WMo3S3Se5 [P3m1, #156], -3.6% biaxial strain in the (0001) plane | PBE+D3(BJ) | electron band mass: 0.53 m₀
Sr2AlNbO6 [P4/mmm, #123] | DFT-PBEsol (remark: doubtful) | electron band mass: 0.40 m₀
K4I3Cl [Pm-3m, #221] | PBE+D3 | electron band mass: 0.37 m₀
K4ZnP2 [C2221], +4.5% biaxial strain in the (001) plane, other dimensions held | DFT (LDA) | electron band mass: 0.23 m₀
KLaTi2O6 [Amm2, #38], +2% uniaxial strain along [100], other dimensions held | DFT-PBEsol (remark: doubtful) | electron band mass: 0.64 m₀
PAsO4 [Pnma], -0.8% biaxial strain in the (001) plane | PBE+rVV10L (remark: doubtful) | electron band mass: 1.17 m₀
Tl2Y2S3O [Pm, #6], +2% biaxial strain in the (001) plane | DFT-PBE (remark: doubtful) | electron band mass: 0.70 m₀
Y2ScInN4 [Cm], -2.25% uniaxial strain along [100], other dimensions held | DFT-PBE | electron band mass: 0.37 m₀
LiBO2 [P21/c], -1% biaxial strain in the (001) plane | DFT-PBEsol | electron band mass: 0.63 m₀
PbSi9 [I-4, #82], +1.8% shear strain between [110] and [001] | DFT-r2SCAN (remark: doubtful) | electron band mass: 0.26 m₀
InScO3 [P3m1], +2.4% biaxial strain in the (11-20) plane, other dimensions held | DFT-PBEsol | electron band mass: 0.32 m₀
WTe2, ultrathin sheet, -0.75% biaxial strain in its plane | DFT (LDA) | electron band mass: 0.32 m₀